First-principles data

## Rh2CuGa (Fm-3m)
vdW-DF-cx results
density of states within about 0.2 eV of the Fermi energy: 1.013 states/eV per atom
mean Fermi speed: 3.458 10⁵ m/s

## cubic ordered PdIn0.5Ga0.5 (Fm-3m, cubic)
PBEsol results
density of states within about 0.2 eV of the Fermi energy: 0.371 states/eV per atom
mean Fermi speed: 8.848 10⁵ m/s
polycrystalline shear modulus in the Voigt-Reuss-Hill approximation: 18.84 GPa
Young's modulus (Voigt–Reuss–Hill average): 54.15 GPa
C11: 159.3 GPa
C12: 134.2 GPa

## rhombohedral CaPd2Sn intermetallic (R-3m, rhombohedral), +4.5% uniaxial strain along [1-100], other dimensions held
PBEsol results
density of states within about 0.2 eV of the Fermi energy: 0.501 states/eV per atom
mean Fermi speed: 6.952 10⁵ m/s
strain energy per atom: 18.60 meV/atom
stress along the uniaxial loading direction (positive for tension): 6.265 GPa

## CaYPt2 (P4/mmm)
r2SCAN+SOC results
density of states within about 0.2 eV of the Fermi energy: 0.425 states/eV per atom
mean Fermi speed: 6.934 10⁵ m/s

## trigonal NbTiMoS6 (niobium titanium molybdenum sulfide) (P3m1, trigonal)
LDA+SOC results
density of states within about 0.2 eV of the Fermi energy: 0.505 states/eV per atom

## tetragonal AuB (gold boride) (I4/mmm, tetragonal), on the lattice of PtB
PBEsol results
density of states within about 0.2 eV of the Fermi energy: 0.420 states/eV per atom
mean Fermi speed: 6.957 10⁵ m/s
direction-averaged ωp: 6.669 eV
in-plane Drude plasma frequency: 7.530 eV
free-carrier plasma energy in the c direction: 4.476 eV
ρ × λ (directional average): 8.566 10⁻¹⁶ Ω m²

## CoPt2Ni (P2/m), +2.4% biaxial strain in the (001) plane, other dimensions held
LDA results
density of states within about 0.2 eV of the Fermi energy: 1.363 states/eV per atom
mean Fermi speed: 2.810 10⁵ m/s
degree of spin polarisation around EF: -67.28 %
largest local spin magnetic moment μ_spin: 1.846 μB
strain energy per atom: 26.97 meV/atom
mean in-plane stress (negative in compression): 13.24 GPa

## orthorhombic Ca2Au intermetallic (Cmce, orthorhombic), +1% uniaxial strain along [100]
HSE06 results
density of states within about 0.2 eV of the Fermi energy: 0.606 states/eV per atom

## cubic Mo6GaSi (molybdenum gallium silicide) (Pm-3, cubic)
rev-vdW-DF2 results
density of states within about 0.2 eV of the Fermi energy: 0.511 states/eV per atom

## tetragonal NbSiAs (P4/nmm, tetragonal), on the lattice of NbSiSb
r2SCAN+SOC results
density of states within about 0.2 eV of the Fermi energy: 0.229 states/eV per atom

## tetragonal ScZrNi2 intermetallic (P4/mmm, tetragonal), on the lattice of ScZrRu2
r2SCAN+rVV10 results
density of states within about 0.2 eV of the Fermi energy: 0.859 states/eV per atom
mean Fermi speed: 4.176 10⁵ m/s

## tetragonal Co2NiAl intermetallic (P4/mmm, tetragonal), -3% uniaxial strain along [110]
HSE06 results
density of states within about 0.2 eV of the Fermi energy: 0.271 states/eV per atom
degree of spin polarisation around EF: 2.08 %
largest local spin magnetic moment μ_spin: 1.973 μB
strain energy per atom: 13.45 meV/atom
stress along the uniaxial loading direction (positive for tension): -12.90 GPa

## orthorhombic CaAg3Al2 intermetallic (Cmmm, orthorhombic)
PBEsol results
density of states within about 0.2 eV of the Fermi energy: 0.348 states/eV per atom
polycrystalline shear modulus in the Voigt-Reuss-Hill approximation: 42.41 GPa
Young's modulus (Voigt–Reuss–Hill average): 108.8 GPa
direction-averaged ωp: 5.444 eV
ρ × λ (directional average): 14.14 10⁻¹⁶ Ω m²
Hill-averaged Poisson ratio: 0.283

## monoclinic SnSTe (C2/m, monoclinic), +0.8% biaxial strain in the (100) plane
rev-vdW-DF2 results
density of states within about 0.2 eV of the Fermi energy: 0.314 states/eV per atom
strain energy per atom: 0.985 meV/atom
mean in-plane stress (negative in compression): 0.573 GPa

## tetragonal LaTi2Si4 (lanthanum titanium silicide) (I4/mmm, tetragonal)
HSE06 results
density of states within about 0.2 eV of the Fermi energy: 0.305 states/eV per atom

## trigonal TiNbCN (P-3m1, trigonal), on the lattice of TiMoCN
r2SCAN-L results
density of states within about 0.2 eV of the Fermi energy: 0.394 states/eV per atom

## rhombohedral BaCuZn2 intermetallic (R-3m, rhombohedral)
SCAN results
density of states within about 0.2 eV of the Fermi energy: 0.584 states/eV per atom
mean Fermi speed: 5.446 10⁵ m/s

## tetragonal BaAlAgGe2 (barium aluminum silver germanide) (I-4m2, tetragonal)
r2SCAN+D3(BJ) results
density of states within about 0.2 eV of the Fermi energy: 0.263 states/eV per atom

## cubic ZrIrLiAl intermetallic (F-43m, cubic)
PBEsol results
density of states within about 0.2 eV of the Fermi energy: 0.932 states/eV per atom
mean Fermi speed: 2.515 10⁵ m/s
polycrystalline shear modulus in the Voigt-Reuss-Hill approximation: 66.87 GPa
Young's modulus (Voigt–Reuss–Hill average): 174.1 GPa
C11: 210.8 GPa
C12: 114.3 GPa

## Cu2GeS2Se (Imm2), -0.5% biaxial strain in the (001) plane
LDA results
density of states within about 0.2 eV of the Fermi energy: 0.050 states/eV per atom
strain energy per atom: 0.274 meV/atom
mean in-plane stress (negative in compression): -0.481 GPa

## hexagonal AuZn5 intermetallic (P-62m, hexagonal)
PBEsol results
density of states within about 0.2 eV of the Fermi energy: 0.173 states/eV per atom

## MoW7 (P4/mmm)
PBEsol results
remark: doubtful
density of states within about 0.2 eV of the Fermi energy: 0.517 states/eV per atom

## Pd7Cd (Fm-3m)
HISS results
density of states within about 0.2 eV of the Fermi energy: 1.013 states/eV per atom

## orthorhombic CaLaIrCu intermetallic (Amm2, orthorhombic)
PBEsol results
density of states within about 0.2 eV of the Fermi energy: 0.565 states/eV per atom
mean Fermi speed: 4.019 10⁵ m/s
polycrystalline shear modulus in the Voigt-Reuss-Hill approximation: 29.07 GPa
Young's modulus (Voigt–Reuss–Hill average): 76.15 GPa
Hill-averaged Poisson ratio: 0.310
vL (polycrystal): 3.641 km s⁻¹

## orthorhombic ZrHfNiSi3 (zirconium hafnium nickel silicide) (Amm2, orthorhombic)
r²SCAN results
density of states within about 0.2 eV of the Fermi energy: 0.545 states/eV per atom

## ScRhIr2 (P4/mmm)
r2SCAN+rVV10 results
density of states within about 0.2 eV of the Fermi energy: 0.902 states/eV per atom
mean Fermi speed: 4.336 10⁵ m/s

## rhombohedral BaSrIrGa intermetallic (R3m, rhombohedral)
vdW-DF3-opt1 results
density of states within about 0.2 eV of the Fermi energy: 0.813 states/eV per atom
mean Fermi speed: 2.630 10⁵ m/s

## orthorhombic MnFe2Pb3 intermetallic (Cmmm, orthorhombic)
vdW-DF-cx results
density of states within about 0.2 eV of the Fermi energy: 0.795 states/eV per atom
degree of spin polarisation around EF: -20.04 %
largest local spin magnetic moment μ_spin: 3.160 μB

## CdV2Te4 (C2/m)
vdW-DF2 results
density of states within about 0.2 eV of the Fermi energy: 0.355 states/eV per atom
degree of spin polarisation around EF: 81.96 %
largest local spin magnetic moment μ_spin: 2.029 μB

## SbTe2 (C2/m), on the lattice of AsTe2
LDA results
density of states within about 0.2 eV of the Fermi energy: 0.402 states/eV per atom

## cubic Nb6IrSn intermetallic (Pm-3, cubic)
PBEsol results
density of states within about 0.2 eV of the Fermi energy: 1.133 states/eV per atom
polycrystalline shear modulus in the Voigt-Reuss-Hill approximation: 84.74 GPa
Young's modulus (Voigt–Reuss–Hill average): 223.2 GPa
C11: 363.3 GPa
C12: 123.2 GPa
C44: 66.92 GPa

## BaPtAu4 (Cmmm)
HSE06 results
density of states within about 0.2 eV of the Fermi energy: 0.258 states/eV per atom